Crystal; Symmetry; System; Functional; Result
TaGaAl2; I4/mmm, no. 139; -; r2SCAN; net magnetic moment μ 0.0 μB per atom
GeSi7; P-43m, no. 215; temperature: 300; HSE06; "lattice thermal conductivity along the most conductive direction at room temperature from the Boltzmann transport equation with HSE06 70.88 W/(m·K); average isotopically pure lattice thermal conductivity at room temperature (BTE, HSE06) 78.97 W/(m·K); relative weight of the four-phonon channel in the scattering of phonons that carry heat, from HSE06-based Boltzmann transport at room temperature 5.0 %; Λ50 at room temperature (phonon BTE, HSE06) 362.6 nm; lattice thermal conductivity along the a axis at room temperature from the Boltzmann transport equation with HSE06 70.88 W/(m·K); lattice contribution to the thermal conductivity along b at room temperature (Boltzmann transport, HSE06 hybrid functional) 70.88 W/(m·K)"